DFT results

formula, symmetry, case, method, remark, substitutional energy [eV]
Ga3As2Sb, "I-4m2, #119", "Zn substituting for Ga (next to 4 As), 1 out of 15", PW91, doubtful: it includes the strain energy of another functional's geometry, 0.44
beta-Ge3N4, -, "Bi substituting for Ge, 1 out of 12", PBEsol, doubtful, 4.57